{"compound": "wurtzite aluminum nitride", "system": "zinc dopant on an aluminum site complexed with a zinc dopant on an aluminum site, charge +1, spin 3/2, about Cs symmetry, nucleus: Al with 4 N at 1.87 to 1.91 Å, 1.91 Å from the atom with the most spin, mean of 2 alike, the lower in isotropic coupling's size of 2 such", "method": "r2SCAN on HSE06 geometries", "quadrupole coupling constant C_Q(²⁷Al) [MHz]": 4.33, "N↑ − N↓ in the atom's Voronoi cell [electrons]": -0.003}
{"compound": "α-aluminum oxide", "system": "cobalt dopant on an aluminum site, charge -1, spin 3/2, about C3 symmetry, nucleus: Al with 6 O at 1.81 to 1.98 Å, 3.57 Å from the atom with the most spin, mean of 3 alike", "method": "HSE06", "quadrupole coupling constant C_Q(²⁷Al) [MHz]": -3.81, "EFG asymmetry (V_xx − V_yy)/V_zz": 0.67, "N↑ − N↓ in the atom's Voronoi cell [electrons]": 0.001}